Calculated properties

trigonal GeO$_{8}$Si$_{3}$ (space group #154), Sb$_{\mathrm{Ge}}$ defect; r2SCAN with HSE06 band edges; unpaired electrons (charge +1) 0.00; unpaired electrons (charge 0) 1; unpaired electrons (charge -1) 0.00
tetragonal O$_{6}$RhSr$_{2}$Ta (space group #87), Ti$_{\mathrm{Ta}}$ defect; r2SCAN with HSE06 band edges (remark: further charges may be stable); unpaired electrons (charge 0) 1; unpaired electrons (charge -1) 0.00
orthorhombic Ba$_{2}$N$_{3}$V (space group #64), Si$_{\mathrm{N}}$ defect, 8f (0, 0.1, 0.37); r2SCAN with HSE06 band edges; unpaired electrons (charge +3) 0.00; unpaired electrons (charge +2) 1; unpaired electrons (charge +1) 2; unpaired electrons (charge 0) 1; unpaired electrons (charge -1) 0.00
monoclinic As$_{3}$Be$_{2}$PSn$_{2}$ (space group #5), V$_{\mathrm{As}}$ defect, Wyck. 2a, frac. coords. 0 0.8 0; r2SCAN with HSE06 band edges; unpaired electrons (charge +1) 0.00; unpaired electrons (charge 0) 1; unpaired electrons (charge -1) 0.00
orthorhombic CuC$_{2}$N$_{3}$ (copper(I) dicyanamide) (space group #63), H$_{\mathrm{i}}$ defect; r2SCAN+rVV10 with HSE06 band edges; unpaired electrons (charge +1) 0.00; unpaired electrons (charge 0) 1; unpaired electrons (charge -1) 0.00
GaAs (gallium(III) arsenide), Cr$_{\mathrm{i}}$ defect; r2SCAN with HSE06 band edges (remark: further charges may be stable); unpaired electrons (charge +2) 4; unpaired electrons (charge +1) 5
tetragonal Mg$_{2}$P$_{4}$SiSn (space group #82), As$_{\mathrm{Si}}$ defect; r2SCAN with HSE06 band edges; unpaired electrons (charge +1) 0.00; unpaired electrons (charge 0) 1; unpaired electrons (charge -1) 0.00
triclinic Bi$_{4}$O$_{7}$ (space group #2), C$_{\mathrm{O}}$ defect, 2i site at (0.11, 0.91, 0.77); r2SCAN with HSE06 band edges (remark: further charges may be stable); unpaired electrons (charge +2) 0.00; unpaired electrons (charge +1) 1; unpaired electrons (charge 0) 0.00
fergusonite lutetium niobate, V$_{\mathrm{O}}$ defect, 8f (0.25, 0.03, 0.79); r2SCAN with HSE06 band edges; unpaired electrons (charge +2) 0.00; unpaired electrons (charge +1) 1; unpaired electrons (charge 0) 0.00; unpaired electrons (charge -1) 1
ilmenite-type magnesium metastannate, Sn$_{\mathrm{Mg}}$ defect; r2SCAN with HSE06 band edges (remark: further charges may be stable); unpaired electrons (charge +2) 0.00; unpaired electrons (charge +1) 1
hexagonal CuGeLa$_{3}$Se$_{7}$ (space group #173), Sb$_{\mathrm{Ge}}$ defect; r2SCAN+rVV10 with HSE06 band edges; unpaired electrons (charge +1) 0.00; unpaired electrons (charge 0) 1; unpaired electrons (charge -1) 0.00
cubic O$_{8}$SnSr$_{6}$ (space group #225), Li$_{\mathrm{Sr}}$ defect; r2SCAN with HSE06 band edges (remark: further charges may be stable); unpaired electrons (charge +1) 0.00; unpaired electrons (charge 0) 1; unpaired electrons (charge -1) 0.00
CuMg2GaSe4 (space group I-42m), Li on Mg's site; r2SCAN with HSE06 band edges (remark: further charges may be stable); unpaired electrons (charge 0) 1; unpaired electrons (charge -1) 0.00
BaMg5Bi4 (space group P-3m1), interstitial Bi; r2SCAN+rVV10 with HSE06 band edges; unpaired electrons (charge +1) 0.00; unpaired electrons (charge 0) 1
trigonal Al$_{2}$Mg$_{2}$S$_{5}$ (space group #164), Li$_{\mathrm{Mg}}$ defect; r2SCAN+rVV10 with HSE06 band edges; unpaired electrons (charge +1) 0.00; unpaired electrons (charge 0) 1; unpaired electrons (charge -1) 0.00
Pd3P2S8 (space group P-3m1), interstitial Li; r2SCAN+rVV10 with HSE06 band edges (remark: further charges may be stable); unpaired electrons (charge +1) 0.00; unpaired electrons (charge 0) 1
triclinic Hf$_{7}$O$_{16}$Zr (space group #1), V$_{\mathrm{O}}$ defect, Wyck. 1a, frac. coords. 0.19 0.55 0.4; r2SCAN with HSE06 band edges (remark: further charges may be stable); unpaired electrons (charge +2) 0.00; unpaired electrons (charge +1) 1; unpaired electrons (charge 0) 0.00
K2UO4 (space group I4/mmm), F on O's site, site 4e at 0 0 0.15; r2SCAN with HSE06 band edges; unpaired electrons (charge +1) 0.00; unpaired electrons (charge 0) 1
Ag2CdSiTeSe3 (space group Cm), Ni on Cd's site; r2SCAN+rVV10 with HSE06 band edges; unpaired electrons (charge 0) 2; unpaired electrons (charge -1) 1
tetragonal Cd$_{3}$Mg$_{2}$S$_{4}$Te (space group #119), N$_{\mathrm{Te}}$ defect; r2SCAN+rVV10 with HSE06 band edges (remark: further charges may be stable); unpaired electrons (charge 0) 1; unpaired electrons (charge -1) 0.00
orthorhombic B$_{5}$IMg$_{8}$N$_{10}$ (space group #74), B$_{\mathrm{N}}$ defect, 16j, frac. coords. 0.14 0.12 0.1; r2SCAN with HSE06 band edges (remark: further charges may be stable); unpaired electrons (charge +4) 0.00; unpaired electrons (charge +3) 1; unpaired electrons (charge +1) 1; unpaired electrons (charge 0) 2; unpaired electrons (charge -1) 1
trigonal BaMg$_{2}$P$_{2}$ (space group #164), V$_{\mathrm{Ba}}$ defect; r2SCAN+rVV10 with HSE06 band edges; unpaired electrons (charge -1) 1; unpaired electrons (charge -2) 0.00
orthorhombic Mg$_{3}$S$_{2}$Se (space group #71), Mg$_{\mathrm{i}}$ defect; r2SCAN with HSE06 band edges (remark: further charges may be stable); unpaired electrons (charge +2) 0.00; unpaired electrons (charge +1) 1
sulvanite Cu3NbS4 (space group P-43m), P on S's site; r2SCAN with HSE06 band edges (remark: further charges may be stable); unpaired electrons (charge 0) 1; unpaired electrons (charge -1) 0.00
monoclinic GeO$_{6}$Se$_{2}$ (space group #14), V$_{\mathrm{O}}$ defect, Wyckoff position 4e at (0.28, 0.16, 0.98); r2SCAN with HSE06 band edges; unpaired electrons (charge +2) 0.00; unpaired electrons (charge +1) 1; unpaired electrons (charge 0) 0.00; unpaired electrons (charge -1) 1; unpaired electrons (charge -2) 0.00
monoclinic Al$_{2}$InSb$_{3}$ (space group #9), Sb$_{\mathrm{i}}$ defect; r2SCAN+rVV10 with HSE06 band edges (remark: further charges may be stable); unpaired electrons (charge +3) 0.00; unpaired electrons (charge +2) 1; unpaired electrons (charge +1) 0.00; unpaired electrons (charge 0) 1; unpaired electrons (charge -1) 0.00
monoclinic O$_{4}$WZn$_{2}$ (space group #15), Al$_{\mathrm{Zn}}$ defect; r2SCAN with HSE06 band edges; unpaired electrons (charge +1) 0.00; unpaired electrons (charge 0) 1; unpaired electrons (charge -1) 0.00
monoclinic SbSe$_{3}$Y (space group #11), Te$_{\mathrm{Sb}}$ defect; r2SCAN+rVV10 with HSE06 band edges; unpaired electrons (charge +1) 0.00; unpaired electrons (charge 0) 1; unpaired electrons (charge -1) 0.00
Cs2RbGe2Br7 (space group C2/m), Ga on Ge's site; r2SCAN+rVV10 with HSE06 band edges; unpaired electrons (charge +1) 0.00; unpaired electrons (charge 0) 1; unpaired electrons (charge -1) 0.00
BaNb2O4 (space group Pbcm), O vacancy, site 4d at 0.48 0.65 0.25; r2SCAN with HSE06 band edges; unpaired electrons (charge 0) 0.00; unpaired electrons (charge -1) 1
zinc blende beryllium sulphide (space group #216), Li$_{\mathrm{Be}}$ defect; r2SCAN with HSE06 band edges (remark: further charges may be stable); unpaired electrons (charge 0) 1; unpaired electrons (charge -1) 0.00
tetragonal Pb$_{2}$ZrTiO$_{6}$ (PZT 50/50) (space group #99), F$_{\mathrm{O}}$ defect, at (0.5, 0.5, 0.85) on the 1b Wyckoff position; r2SCAN with HSE06 band edges (remark: further charges may be stable); unpaired electrons (charge +1) 0.00; unpaired electrons (charge 0) 1